Q: What does HSE06 on r2SCAN geometries give for an O atom (bonded to 3 In and 1 Ga; 3.56 Å from the defect) at an O vacancy holding one H (charge +1; as H on metal; the missing O was bonded to 2 In and 1 Ga; nearest metals Ga at 1.9 Å, In at 2.3 Å, In at 2.6 Å, Zn at 2.8 Å and In at 3.1 Å) in melt-quenched amorphous InGaZnO4 (quench rate 270 K/ps) (remark: such values missed their lab check; a learned potential made the glass; the sign means little, as η is near 1)?
A: The quadrupole coupling C_Q of ¹⁷O is -1.29 MHz.

Task: estimate the r2SCAN-D4//ωB97X-D3(BJ) result for the gas-phase dissociative electron attachment e⁻ + ZnMe(StBu) → Zn(StBu)⁻ + CH3 (remark: not checked against measurements).
Answer: thermochemical threshold energy at 0 K 1.34 eV

Task: estimate the DFT-PBEsol result for Ir_6 on clean α-Al2O3(0001) (unreacted with the surface) (remark: the same calculation in r2SCAN+rVV10 missed its lab check; the flat form isn't level).
Answer: energy of the heaped or upright form less the flat-lying form -0.08 eV

Task: estimate the harmonic transition-state theory on r2SCAN+rVV10//rev-vdW-DF2 result for the reaction CH3NC(CH3)NC* → CH2NC(CH3)NC* + H* on Co/Si-terminated CoSi(100) (remark: the same calculation in rev-vdW-DF2 missed its lab check on barriers; the slab's lower magnetic state isn't used).
Answer: log10 of the forward rate constant in s⁻¹ (200 °C) 6.6, log10 of the forward rate constant in s⁻¹ (300 °C) 7.6, log10 of the forward rate constant in s⁻¹ (400 °C) 8.2 and log10 of the backward rate constant in s⁻¹ (300 °C, per site at unit coverages) 9.5

Task: estimate the rev-vdW-DF2//r2SCAN+rVV10 result for the reaction Hf* + 4 F* + CH3COOH(g) → Hf vacancy + HfF3(CH3COO)(g) + HF(g) at a top Hf atom (originally bonded to already come out onto the surface, 6.3 Å from its site, and has 6 F) on fluorinated monoclinic HfO2(-111), with 18.3 F per nm² (in a rebuilt form of the surface, 1.31 nm² cell) (remark: r2SCAN+rVV10 missed its lab check on which materials etch; the surface has many rebuilt forms, and lower ones may exist; the surface is metastable, as it has a lower form).
Answer: overall reaction energy per atom removed 2.38 eV

Task: estimate the a collision-limit estimate on r2SCAN-D4//PBE0-D3(BJ) result for the gas-phase reaction Zr(NMe2)3(hmds) → Zr(NMe2)3 + hmds (hmds: bis(trimethylsilyl)amido) (remark: not checked against measurements).
Answer: log10 of an upper bound on the high-pressure rate constant in s⁻¹ (200 °C) -25.9, log10 of an upper bound on the high-pressure rate constant in s⁻¹ (300 °C) -17.6 and log10 of an upper bound on the high-pressure rate constant in s⁻¹ (400 °C) -11.8

Task: estimate the scalar-relativistic PBE0 result for an isolated pair of neutral K and Sc atoms (lowest electronic state found, relative to the separate atoms) (remark: not checked against measurements).
Answer: interaction energy (0.2 Å apart) 7754.0 eV, interaction energy (0.25 Å apart) 4981.8 eV, interaction energy (0.3 Å apart) 3288.2 eV, interaction energy (0.35 Å apart) 2253.8 eV, interaction energy (0.4 Å apart) 1602.5 eV and interaction energy (0.45 Å apart) 1169.8 eV

Q: What does RPBE//rev-vdW-DF2 give for the reaction SiBrCl2* → SiBrCl* + Cl* on Si-terminated C54-TiSi2(111) (remark: not checked against measurements)?
A: The reaction energy (each species adsorbed separately) is 0.09 eV.

Q: What does r2SCAN ΔSCF on r2SCAN+rVV10 geometries give for a Cl atom (bonded to 3 Ir of the surface) of reacted SiCl4 (split into Cl3Si (on Ir) and Cl (on Ir)) on clean Ir(111) surface (at a coverage of 0.98/nm²) (remark: not checked against measurements; other products may be lower)?
A: The core-level Cl 2p3/2 binding-energy shift (relative to Cl bonded to Si in gaseous SiCl4, after adding the adsorbate-free surface's work function) is -2.40 eV, the initial-state part of the Cl 2p3/2 shift (relative to Cl bonded to Si in gaseous SiCl4, after adding the adsorbate-free surface's work function) is 1.31 eV and the final-state (screening) part of the Cl 2p3/2 shift (relative to Cl bonded to Si in gaseous SiCl4, after adding the adsorbate-free surface's work function) is -3.71 eV.

Task: estimate the HSE06-D3(BJ)//r2SCAN+rVV10 result for the reaction H2O(g) → OH* + H* (dissociative adsorption) at neighbouring atoms of two dimers in one row (bare Si and bare Si) on H-terminated Si(001)-(2×1) except at the reaction site (2.36 nm² slab cell) (remark: not checked against measurements).
Answer: adsorption energy before reaction (negative if bound) -0.69 eV and reaction energy (from the separated reactants to the product) -2.78 eV

Task: estimate the PBE0-D3(BJ) result for the gas-phase reaction TiCp(NMe2)3 → TiCp(NMe2)2 + NMe2 (remark: not checked against measurements).
Answer: bond dissociation enthalpy at 298 K 256.2 kJ/mol and reaction entropy at 298 K and 1 bar 202 J/(mol K)

Task: estimate the ωB97X-D3(BJ) result for gaseous FeCl(CO)⁻ (triplet, anion of: carbonylchloroiron).
Answer: Hirshfeld charge on the Fe atom -0.12 e, Hirshfeld charge on the Cl atom -0.45 e, Hirshfeld charge on the carbonyl ligand -0.43 e, Hirshfeld spin population on the Fe atom 2.51, Hirshfeld spin population on the Cl atom 0.03 and Hirshfeld spin population on the carbonyl ligand -0.54

Q: What does LAK on r2SCAN geometries give for Si3Ge (P-4m2) with Bi on 2.08% of the Si sites (7.5×10²⁰ cm⁻³) (ordered alloy, periodic array of neutral dopants, site beside 2 Si and 2 Ge, at the undoped r2SCAN lattice, site symmetry mm2, no spin-orbit coupling) (remark: not checked against measurements; another form is close in energy, and other methods may prefer it)?
A: The band velocity relative to the undoped band's (corrected for the array's band folding, at the Fermi surface) is 0.98, the spectral weight kept by the unfolded band (at the Fermi surface) is 82 %, the share of the band on Bi (at the Fermi surface) is 8.3 % and the share of the band on the replaced atom before doping (at the Fermi surface) is 1.5 %.

Q: What does ωB97M-V//ωB97X-D3(BJ) give for the gas-phase dissociation ZnMe(OiPr)⁻ → ZnMe + OiPr⁻ (remark: not checked against measurements; the ion is at best metastable)?
A: The dissociation energy at 0 K is 1.87 eV.

Task: estimate the optB88-vdW//r2SCAN+rVV10 result for the reaction Ru(tmm)(CO)3 → Ru(tmm)(CO)2* + CO* (Ru(tmm)(CO)3 = tricarbonyl(trimethylenemethane)ruthenium) on clean Mo(110) surface (lateral cell area: 1.12 nm²) (remark: r2SCAN+rVV10 missed its lab check on barriers; a lower path may exist; the adsorbed molecule has a nearly broken bond).
Answer: activation barrier (from the adsorbed state) 0.37 eV

Task: estimate the rev-vdW-DF2 result for the reaction SiF2I2(a) → SiF2I(a) + I(a) on PtSi(011), Si termination, b < a < c axis convention (remark: the barrier may be too low, as DFT didn't follow the whole path).
Answer: Si-I distance in the transition state (breaking bond) 2.71 Å, magnitude of the transition state's imaginary frequency (rigid slab) 70 cm-1, net Bader charge on the adsorbate in the transition state -0.22 e and zero-point correction to the forward barrier -0.04 eV